Rb3ScCl6 (Fm-3m, No. 225)
functional: SCAN
remark: doubtful
harmonic mean of the directional hole effective masses: 2.666 m0

NaCrO2 (C2/m, No. 12), (001) plane strained biaxially by -1.5%
functional: PBEsol
harmonic mean of the directional hole effective masses: 2.261 m0
largest on-site spin moment: 2.651 Bohr magnetons
total energy per atom referenced to zero strain: 4.538 meV atom⁻¹
average in-plane normal stress (+ tensile, − compressive): -4.646 GPa

arsenopyrite (FeAsS), shear strain of +4.5% between the [100] and [010] directions
functional: rSCAN
remark: doubtful
harmonic mean of the directional hole effective masses: 1.748 m0

Na2ZnSe2 (Ibam)
functional: PBE
harmonic mean of the directional hole effective masses: 0.525 m0

LuBi2O4Cl (P4/mmm, No. 123)
functional: PBEsol
remark: doubtful
harmonic mean of the directional hole effective masses: 0.854 m0

Ta3NbO10 (Pmm2, No. 25), +4.5% [001] uniaxial strain, lateral dimensions fixed
functional: r²SCAN
harmonic mean of the directional hole effective masses: 2.032 m0
total energy per atom referenced to zero strain: 27.21 meV atom⁻¹
applied uniaxial stress (σ > 0 for tension): 10.06 GPa

CaTa2O6 (P42/mnm, No. 136)
functional: PBEsol
harmonic mean of the directional hole effective masses: 2.498 m0

ScAlO3 (R-3, No. 148)
functional: LDA
remark: doubtful
harmonic mean of the directional hole effective masses: 1.926 m0

Zr3S5Se (P3m1, No. 156)
functional: LDA
remark: doubtful: the gap is so narrow that the bands may be inverted
harmonic mean of the directional hole effective masses: 0.286 m0

Sr2HfTiO6 (Amm2)
functional: GLLB-SC
remark: doubtful
harmonic mean of the directional hole effective masses: 1.689 m0

orthorhombic ZnSiN2 (Pna21, No. 33), -3% [001] uniaxial strain
functional: LDA
harmonic mean of the directional hole effective masses: 1.043 m0
total energy per atom referenced to zero strain: 12.23 meV atom⁻¹
applied uniaxial stress (σ > 0 for tension): -12.41 GPa

LaBiAl2O6 (I-42m)
functional: PBEsol
remark: doubtful
harmonic mean of the directional hole effective masses: 1.311 m0